DFT results

With r2SCAN, we obtain for S_C–N_i in 4H-silicon carbide (4H host, defect of charge -1 at the C site having 4 Si atoms between 1.88 and 1.90 Å away) a Bader charge of Si (mean over 2 atoms 1.7 Å from the defect's centre) of 2.78 e, a Bader charge of Si (mean over 2 atoms 2.7 Å from the defect's centre) of 2.78 e, a Bader charge of C (mean over 4 atoms 2.7 Å from the defect's centre) of -2.71 e, a Bader charge of Si (one atom 2.8 Å from the defect's centre) of 2.73 e, a Bader charge of Si (one atom 2.9 Å from the defect's centre) of 2.73 e and a Bader charge of C (one atom 3.6 Å from the defect's centre) of -2.71 e.